Crystal  Space group  Case  Theory  Remark  Result
a-In–Ga–Zn–O with cation ratio In:Ga:Zn = 4:2:3  -  Zn atom (bonded to 3 O; to 4 O without the defect; 2.30 Å from the defect) at an O vacancy (charge 0; the missing O was bonded to 1 In, 1 Ga and 1 Zn; nearest metals Ga at 1.5 Å, In at 1.7 Å, Zn at 2.3 Å, In at 3.2 Å and Zn at 3.4 Å)  DFT-r2SCAN  not checked against measurements; a learned potential made the glass; with the core hole its sign may differ  initial-state Zn 1s binding-energy shift (relative to its element's mean in the defect-free film) 0.59 eV; initial-state Zn 1s binding-energy shift (relative to the same atom without the defect) 0.98 eV
reaction RhCl(PF3)2(g) + 1/6 Al(CH3)3(g) → Rh(s) + 1/6 AlCl3(g) + 2 PF3(g) + 1/2 CH3Cl(g)  -  -  ωB97M(2) with measured sublimation enthalpies  the same calculation in ωB97M-V missed its lab check  reaction enthalpy at 298 K -0.57 eV
interstitial F at the Σ9(221)[1-10] STGB in CsCl-type NiAl  -  1.35 at/nm² of solute  PBEsol + Landauer transport  the same calculation in r2SCAN missed its lab check on pure metals' clean boundaries; a lower structure may exist; may not be converged  specific resistance added to the clean boundary's 0.11 fΩ m²; specific resistance 1.17 fΩ m²; mean electron reflection probability 55.5 %; Landauer conductance per area 0.4740 ×10¹⁵ S/m²
hexagonal close-packed Ru  -  substitutional Mg impurity (Mg_Ru)  DFT-r2SCAN  the same calculation in PBEsol missed its lab check  relaxation volume 2.4 Å³; slope of the formation energy with tensile biaxial strain in the (001) plane -27 meV/%; slope of the formation energy with tensile strain under uniaxial stress along [100] -10 meV/%
MoP  P-6m2  free-standing 0.8 nm thick (0001) film, 5 atomic layers, both faces Mo-terminated, 300 K, current along [1-100]  RPBE on rescaled r2SCAN geometries  not checked against measurements; functionals differ widely on its moments  ballistic conductance per width (Fermi level shifted by -0.2 eV) 9.40 G₀/nm; ballistic conductance per width (Fermi level shifted by -0.1 eV) 9.49 G₀/nm; ballistic conductance per width (Fermi level shifted by +0.1 eV) 8.43 G₀/nm; ballistic conductance per width (Fermi level shifted by +0.2 eV) 6.62 G₀/nm
bulk GaAs (F-43m) in which 3.7% of the gallium sites are occupied by tin (impurity density 8.1×10²⁰ cm⁻³)  -  periodic dopants in the neutral charge state, lattice vectors of the r2SCAN-relaxed undoped host, spin-orbit effects omitted  HSE06 on r2SCAN geometries  not checked against measurements  Fermi level above the conduction band edge (undoped host with as many electrons in rigid bands) 0.765 eV; density of states at the Fermi level (undoped host with as many electrons in rigid bands) 5.6e+21 per eV per cm³
monoclinic HfO2  P21/c  interstitial Co, charge +3, spin 1, about Ci symmetry, nucleus: Co with 4 O at 1.82 to 1.84 Å and 2 Hf at 2.59 Å, part of the defect and with the most spin  PBEsol on HSE06 geometries  transition-metal guests' couplings missed their lab check; another electronic state than HSE06's; the orbital term is left out, and may be large  isotropic ⁵⁹Co hyperfine coupling a 99.1 MHz; axial ⁵⁹Co hyperfine coupling b (A∥ = a + 2b) -12.8 MHz
interstitial H in amorphous In-Ga-Zn oxide (In:Ga:Zn = 2:3:1)  -  charge +1, as a hydroxyl whose O is bonded to Ga at 1.93 Å, Ga at 2.17 Å, with the next O 2.51 Å from H  DFT-r2SCAN  a learned potential made the glass; this method's wavenumbers just missed their lab check  harmonic O-H stretch wavenumber 3680 cm-1; O-H bond length 0.971 Å; Bader charge of H 0.61 e
single O2 molecule in an interstitial position in amorphous 1:5 Ga-Zn oxide  -  adjacent to a void, where the 0 charge state is a spin-triplet O2 molecule with one O coordinated to no cation and the other to Zn at 2.46 Å, Fermi energy at the conduction band edge, with respect to gaseous O2  DD-PBE0  a learned potential made the glass; not checked against measurements, and a related check on crystals missed; without dispersion; one site in one model; includes a lasting rearrangement of the glass  formation energy (charge -1) -0.74 eV; formation energy (charge -2) -1.62 eV
CH3NCH2 adsorbed on the (110) facet of tetragonal-phase MoSi2 terminated by molybdenum and silicon  -  -  detailed balance with unit sticking on rev-vdW-DF2  this method missed its lab check on binding energies  log10 of the desorption rate constant in s⁻¹ (200 °C) -4.0; log10 of the desorption rate constant in s⁻¹ (300 °C) -0.1; log10 of the desorption rate constant in s⁻¹ (400 °C) 2.6
reactant complex of the gas-phase ligand exchange Ni(EtCp)2 + AlH3 → NiH(EtCp) + AlH2(EtCp)  -  multiplicity = 3  ωB97X-D3(BJ)  -  entropy at 298 K and 1 bar relative to the separated reactants -153.8 J/(mol K); total Hirshfeld charge on the first reactant's atoms 0.28 e; net spin population on the first reactant's atoms 1.97
zinc blende GaSb  F-43m  T = 300 K, BTE-RTA  r2SCAN + Boltzmann transport (3- and 4-phonon and isotope scattering)  -  phonon frequency (below which 10% of the heat is carried) 0.47 THz; phonon frequency (below which 50% of the heat is carried) 1.2 THz; phonon frequency (below which 90% of the heat is carried) 2.7 THz
adsorbed MoF2 on Mo(110) with preadsorbed I at 6.2 atoms/nm²  -  supercell area of 1.12 nm²  optB88-vdW//rev-vdW-DF2  the same calculation in rev-vdW-DF2 missed its lab check on clean surfaces  formation energy (against Mo(s), HF(g) and H2(g)) -0.82 eV; change in adsorption energy from the clean surface (positive if weaker) 1.35 eV
zinc blende AlP  -  Y-for-Al substitution (Y_Al), 1e20 neutral defects per cm³ at 300 K, in the relaxation time approximation  HSE06 (partly with r2SCAN force constants) + T-matrix and Boltzmann transport  the same calculation in r2SCAN missed its lab check; from a small supercell, whose images affect the defect strongly  phonon frequency (below which 50% of the heat is carried) 4.0 THz; phonon mean free path (below which 50% of the heat is carried) 85 nm
lanthanum–scandium co-doped tetragonal Hf0.5Zr0.5O2 (P42/nmc), on 6.25% and 6.25% of cation sites respectively, with 3.12% of O sites vacant as compensation  -  zero stress, one Hf14Zr14La2Sc2O62 special quasirandom structure (SQS)  DFT-PBEsol  the same calculation in r2SCAN+rVV10 missed its lab check; the tetragonal cell is distorted, and is tetragonal only on average  mean static permittivity (at fixed strain) 33.8; lowest principal static permittivity (at fixed strain) 24.1; middle principal static permittivity (at fixed strain) 35.3; highest principal static permittivity (at fixed strain) 42.1
non-crystalline Ga2O3  -  O atom (bonded to 3 Ga; 3.19 Å from the defect) at an O vacancy holding one H (charge -1; as H on metal; the missing O was bonded to 3 Ga; nearest metals Ga at 1.6 Å, Ga at 1.9 Å, Ga at 2.4 Å, Ga at 3.2 Å and Ga at 3.5 Å)  HSE06 on r2SCAN geometries  such values missed their lab check; a learned potential made the glass; metals trap two of the electrons, and in HSE06 such forms are almost never as stable as charge +1  quadrupole coupling C_Q of ¹⁷O 5.45 MHz
an O vacancy near the interface of amorphous Al2O3 on amorphous In3GaZn2O8  -  3.2 Å into the amorphous Al2O3 from interface 1, at a site bonded to 3 Al  DFT-HSE06  one site in one model  net spin moment (charge state +1) 1 μB; shortest distance across the vacancy, Al-Al (charge state +1) 3.12 Å; largest Hirshfeld spin of one atom, on Al (charge state +1) 0.37 μB
wz-ZnO:Na,Y with 4.17% Na and 4.17% Y as percentages of all cation sites  -  zero stress, one Zn44Na2Y2O48 special quasirandom structure (SQS)  r2SCAN+rVV10  not checked against measurements  static permittivity perpendicular to c (at fixed strain) 8.67; static permittivity along c (at fixed strain) 10.11
a-In–Ga–Zn–O with cation ratio In:Ga:Zn = 3:1:1  -  O atom (neighbours Ga at 1.82 Å (which has 5 O), Zn at 1.93 Å (4 O), In at 2.11 Å (5 O); 2.78 Å from the defect) at an O vacancy (charge +2; the missing O was bonded to 2 In and 1 Zn; nearest metals In at 2.6 Å, In at 2.6 Å, Zn at 2.9 Å, Ga at 3.1 Å and In at 3.5 Å)  LAK with a full core hole on r2SCAN geometries  such values missed their lab check; a learned potential made the glass; includes a lasting rearrangement of the glass  shift of the onset of the O K-edge absorption (relative to the same atom without the defect) -0.78 eV; shift of the centroid of the O K-edge absorption (relative to the same atom without the defect) 0.14 eV
gas-phase reaction HfCp(NMe2)3 + H2O → HfCp(NMe2)2(OH) + HNMe2  -  -  transition-state theory on ωB97M(2)//PBE0-D3(BJ)  not checked against measurements; the reactants first form a complex; the barrier from the reactants' complex may be much higher  log10 of the rate per molecule in s⁻¹ under 100 Pa of the co-reactant (200 °C) 2.1; log10 of the rate per molecule in s⁻¹ under 100 Pa of the co-reactant (300 °C) 2.0; log10 of the rate per molecule in s⁻¹ under 100 Pa of the co-reactant (400 °C) 1.9
hydroxylated wurtzite ZnO(0001) (5.6 bridging OH/nm²)  -  N atom (in C6H18N3Zr; bonded to 2 C and Zr, and to Zn of the surface; one of 2 alike) of the adsorbed product of the step O-H* + Zr(NMe2)4 → O-Zr(NMe2)3* + HNMe2, surface concentration Γ = 0.92 nm⁻²  r2SCAN ΔSCF on r2SCAN+rVV10 geometries  its lab check passed, but had no case like this; the slab has an unscreened polarization field; the slab's own field lowers the top's lines by roughly 0.2 eV against the substrate's; the product may have lower forms  core-level N 1s binding energy (from the vacuum level of the adsorbate-free surface, calibrated to one measured line) 400.89 eV
gas-phase reaction Rh(acac)3 → Rh(acac)2 + acac  -  acac: acetylacetonato  a collision-limit estimate on ωB97M(2)//PBE0-D3(BJ)  not checked against measurements  log10 of an upper bound on the high-pressure rate constant in s⁻¹ (200 °C) -11.9; log10 of an upper bound on the high-pressure rate constant in s⁻¹ (300 °C) -5.9; log10 of an upper bound on the high-pressure rate constant in s⁻¹ (400 °C) -1.7
Si  Fd-3m  ordered alloy with Pb substituting for 1 of 16 Si atoms, F-43m Si15Pb cell, zero net charge, [111] tensile loading, transverse and shear stresses relaxed  DFT-r2SCAN  -  transverse strain (along [1-10], at 1% tensile strain) -0.2 %; transverse strain (along [1-10], at 2.5% tensile strain) -0.4 %; transverse strain (along [1-10], at 5% tensile strain) -0.8 %; transverse strain (along [1-10], at 7.5% tensile strain) -1.1 %; transverse strain (along [1-10], at 10% tensile strain) -1.3 %; transverse strain (along [1-10], at 12.5% tensile strain) -1.5 %
clean (10-10) surface of GaN  -  O atom (in Cl2MoO2; bonded to Mo, and to Ga of the surface) of reacted MoO2Cl2 (split into ClMoO2 (on Ga and N) and Cl (on Ga)), surface concentration Γ = 1.01 nm⁻²  r2SCAN on r2SCAN+rVV10 geometries  other products may be lower; less sure, as electrons probably drifted into a level that the hole pulls down  Bader charge of O (with the core hole, counting its charge) -0.66 e; adsorbate's gain of Bader electrons with the core hole (which overstates the charge transfer) 0.39
Cu  Fm-3m  substitutional Cl-S pair (both on Cu sites), 108-site supercell, 3.03 Å apart, on lattice sites 2.53 Å apart, sharing no host neighbours  PBEsol on rescaled r2SCAN geometries  the same calculation in r2SCAN missed its lab check on indium's pairs in Cu and Ag; the interaction reaches far, so further shells and periodic images may matter  binding energy (positive if they attract) 0.412 eV
CH/NiSi2(111) (Si-terminated)  -  -  rev-vdW-DF2  this method missed its lab check  formation energy (against CH4(g) and H2(g)) 1.87 eV
single gold adatom on Au(111) under a 1.5% biaxial tensile strain  -  -  r2SCAN+rVV10  this method missed its lab check on metal adatoms  adsorption energy from the free atom (negative if bound) -3.108 eV
second intermediate in the aqueous cleavage of the Si-P bond of SiH2(OH)-PH2 (a cluster model of phosphorus-doped silicon) by F⁻  -  3 further explicit waters, etchant at 1 mol/L, associative path; at this point: with the bond broken and a new group on the center  ωB97M-V/SMD//B3LYP-D4  -  intrinsic atomic orbital charge on the central Si 1.43 e; intrinsic atomic orbital charge on the leaving P -0.61 e; Si-F Wiberg bond order (new bond) 0.59
aqueous conversion of [Cu(C7H3NO4)(H2O)2] (square pyramidal, doublet, ligand bound by 2 carboxyl O and 1 ring N) to [Cu(C7H3NO4)(H2O)] (square planar, doublet, ligand bound by 2 carboxyl O and 1 ring N)  -  balanced by liquid water; ligand, in any protonation state: dipicolinate  LC-ωPBE-D3(BJ)/SMD//B3LYP-D4 with no outer waters  not checked against measurements  standard Gibbs energy change at 25 °C 2.8 kJ/mol
freestanding (100)-oriented film of rocksalt MgO (Fm-3m, 8 cation layers thick)  -  2×2 supercell, 1 NH3 adsorbed on each surface per 35 Å² cell  r2SCAN+rVV10  not checked against measurements  effective coordination number in cation layer 1 (counted from the surface, mean of both faces) 5.2; effective coordination number in cation layer 2 (counted from the surface, mean of both faces) 6.0; effective coordination number in cation layer 3 (counted from the surface, mean of both faces) 6.0; effective coordination number in cation layer 4 (counted from the surface, mean of both faces) 6.0
gas-phase dissociative ionization e⁻ + SiCl(NMe2)3 → Si(NMe2)3 + Cl⁺ + 2 e⁻  -  -  B2GP-PLYP-D3(BJ)//ωB97X-D3(BJ)  not checked against measurements  thermochemical threshold energy at 0 K 17.95 eV
gaseous SnOF  -  name: fluorooxotin  ωB97M-V without VV10//ωB97X-D3(BJ)  not checked against measurements  mean static electronic polarizability 6.37 Å³